ScY<sub>7</sub>O<sub>12</sub> [Pm]; DFT-PBEsol (remark: doubtful: the cell and its end members may not have kept one structure); energy of mixing from Sc2O3 and Y2O3 in the Pnma structure: 25.59 meV/atom
Mo<sub>2</sub>WO<sub>8</sub> [P-3m1], two-dimensional (2D) nanosheet, 2 layers; rev-vdW-DF2; cleavage energy: 0.5 J/m²
Rh<sub>2</sub>CsAs<sub>2</sub>(101) slab [I4/mmm], 3.8 Å film; DFT-PBEsol; surface energy: 1.0 J/m²
CdPb<sub>4</sub>S<sub>5</sub>(001) slab [I4/m], 8.8 Å film; TM (remark: doubtful: it includes the strain energy of another functional's geometry); surface energy: 0.3 J/m²